Calculated properties

formula	space group	case	method	remark	density of states at the Fermi level [states/(eV atom)]
cubic Ni$_3$Al	No. 221	random distribution of Al on the Ni sublattice, starting from ferromagnetic order, with defects on 16% of nickel positions, or 12.0 out of 100 sites in the crystal	DFT-PBEsol	any ferromagnetism of this host is weak, and may not be real	0.42
amorphous Ta$_{60}$Ti$_{15}$N$_{25}$ (a-Ta$_{60}$Ti$_{15}$N$_{25}$)	-	melted and then quenched	DFT-PBEsol	a learned potential made the glass	0.60
Al	Fm-3m	randomly placed Ru atoms on Al sites, 2.9 per 100 lattice sites	r2SCAN on PBEsol geometries	-	0.36
Rh	Fm-3m	randomly placed W atoms on Rh sites, 2.9 per 100 lattice sites	DFT-PBEsol	-	1.2
cubic Co	No. 225	freestanding 1.1 nm (110) film, 9-layer slab	RPBE on rescaled PBEsol geometries	a lower magnetic state may have been missed	1.21
Al2Sc	Fd-3m	free-standing 0.8 nm diameter [110] nanowire, 15 atoms per repeat, as Al10Sc5	RPBE on rescaled r2SCAN geometries	-	0.643
tetragonal CuAl$_2$	No. 140	random distribution of Mo on the Al sublattice, 6.2 defects per 100 lattice sites, i.e. 9% of the Al sublattice	r2SCAN on PBEsol geometries	-	0.35
orthorhombic ZrSi$_2$	No. 63	freestanding 1.73 nm (010) film, 11-atomic-layer slab, Si-terminated on both sides, unrelaxed spacing of 2.14 Å to the subsurface Zr layer	DFT-r2SCAN	-	0.438